{"compound": "β-OsP4", "space_group": "P-1", "method": "DFT-PBEsol", "volume per atom [Å³ per atom]": 15.5}
{"compound": "FeZn2Al3Ga3", "space_group": "P-62m", "method": "PET-OMat-S (machine-learned potential)", "formation energy per atom [eV per atom]": -0.06}